r2SCAN+rVV10 and r2SCAN predicts that orthorhombic strontium calcium phosphide Sr2CaP4 in Fdd2, No. 43 has a C11 of 96.5 GPa, a C12 of 26.8 GPa, a C13 of 29.0 GPa, a C22 of 73.4 GPa, a C23 of 36.2 GPa and a C33 of 94.3 GPa.